Computed values

Compound & Symmetry & Method & Result & experiment \\
\hline
CoNi$_{2}$ & P$\bar{3}$m1 & PBEsol & lattice constant a 2.447 Å; lattice constant c 6.008 Å; density 9.400 g/cm³; mean distance to the nearest neighbour 2.440 Å & - \\
In6GaSb7 & R3 & r2SCAN & lattice constant a 12.14 Å; lattice constant c 11.24 Å; density 5.589 g/cm³; mean distance to the nearest neighbour 2.773 Å & - \\
Pt$_{3}$Al & Pm$\bar{3}$m & r2SCAN & lattice constant a 3.891 Å; density 17.26 g/cm³; mean distance to the nearest neighbour 2.751 Å; shortest distance from Pt to its first shell of neighbours 2.751 Å; longest distance from Pt to its first shell of neighbours 2.751 Å & a = 3.877 Å (L1_2); Pt3Al (phase not stated): density 17.453 g/cm³ (X-ray) \\
Co$_{2}$AgCu & P4mm & r2SCAN & lattice constant a 2.638 Å; lattice constant c 7.297 Å; density 9.457 g/cm³; mean distance to the nearest neighbour 2.500 Å & - \\